sphalerite-type CdTe, point defect In(Cd)
functional: HSE06
distance from the In atom to its nearest neighbour, Te (charge +1): 2.79 Å
displacement of the In atom from the lattice site (charge +1): 0.01 Å